{"formula": "Al2NP", "sg": "P3m1", "case": "biaxially strained by -2.4% in the (0001) plane", "xc": "DFT (PBEsol)", "remark": "doubtful: the k-mesh, or the interpolation on it, may be too coarse", "lattice parameter c [Å]": 5.854, "distance from nitrogen to the closest atom in its first coordination shell [Å]": 1.898}
{"formula": "AgTaS3", "sg": "R3c", "xc": "DFT (PBE)", "lowest zone-center optical phonon frequency (negative if imaginary) [cm⁻¹]": 41.90}
{"formula": "In3GaSe4", "sg": "I-42m", "case": "biaxially strained by +0.5% in the (001) plane", "xc": "DFT (LDA)", "strain perpendicular to the (001) plane [%]": -0.261}
{"formula": "KLaTi2O6", "sg": "P4/mmm", "case": "in the unit cell of KLaHf2O6", "xc": "DFT (PBE)", "remark": "doubtful", "m_e* [m_0]": 0.75}
{"formula": "VO2F", "sg": "P4/mmm", "xc": "DFT (LDA)", "electronic density of states near the Fermi level (within about 0.2 eV) [states/eV per atom]": 0.293, "mean Fermi speed [10⁵ m/s]": 3.045}
{"formula": "InCu3O2", "sg": "Pmma", "xc": "LAK", "remark": "doubtful: it includes the strain energy of another functional's geometry", "E_f [eV/atom]": -0.64}
{"formula": "SiSn", "sg": "I-4m2", "xc": "DFT (PBEsol)", "electronic density of states near the Fermi level (within about 0.2 eV) [states/eV per atom]": 0.404, "mean Fermi speed [10⁵ m/s]": 12.41}
{"formula": "PbSc2SnO6", "sg": "R32", "xc": "DFT (PBEsol)", "E_f [eV/atom]": -2.38}